- hydroxylated wurtzite ZnO(0001), with 5.6 bridging OH per nm², surface Zn atom (bonded to 3 O, and to O of the adsorbate; 1.3 Å below the adsorbate-free surface's top heavy atom; one of 2 alike) beside intact adsorbed CO2, coverage 0.92 per nm²: r²SCAN on r²SCAN+rVV10 geometries (remark: the slab has an unscreened polarization field; a bond of the surface opens) Bader charge on Zn in the ground state 1.29 e, Bader charge of Zn with the core hole (hole charge included) 1.88 e, range of initial-state Zn 2p3/2 core-level shifts among like atoms (max − min) 0.08 eV
- Ni3Si (Pm-3m), diffusion of interstitial zinc: r2SCAN meta-GGA QTAIM (Bader) net atomic charge of Zn at the saddle point -0.09 e, transition-state zinc magnetic moment 0 μ_B, defect relaxation volume in the saddle-point configuration 22.3 Å3, minimum Zn-Ni distance at the transition state 2.12 angstrom, minimum Zn-Si distance at the transition state 2.25 angstrom
- Ru2Al3 (I4/mmm), zinc dopant on a ruthenium site (ZnRu): r2SCAN meta-GGA Zn Bader charge -0.64 e, atomic magnetic moment of zinc 0 μ_B, relaxation volume ΔV_rel 2.9 Å3, nearest Zn–Al separation 2.64 angstrom, nearest Zn–Ru separation 2.79 angstrom
- Zn on Ta's site in amorphous Cu50Ta50, mean over sites: r2SCAN meta-GGA (remark: a learned potential made the glass) net Bader charge of Zn -0.24 e, QTAIM atomic volume of Zn 14.1 Å3, local moment on the Zn atom 0 μ_B, minimum interatomic distance to Zn 2.48 angstrom
- an extra Zn atom in borophosphosilicate glass with three B and two P to 14 Si, charge 0, mean over cells' lowest sites: r2SCAN meta-GGA (remark: the glass is a bond-switching model) net Bader charge of Zn 1.41 e, N↑ − N↓ 0.0 μ_B
- ZrSi2 (Cmcm), zinc diffusion via vacancies, on Si's site, paired with a vacancy of Si, axes c < a < b: r2SCAN meta-GGA QTAIM (Bader) net atomic charge of Zn at the saddle point -0.54 e, transition-state zinc magnetic moment 0 μ_B, defect relaxation volume in the saddle-point configuration 1.1 Å3, minimum Zn-Si distance at the transition state 2.39 angstrom, minimum Zn-Zr distance at the transition state 2.74 angstrom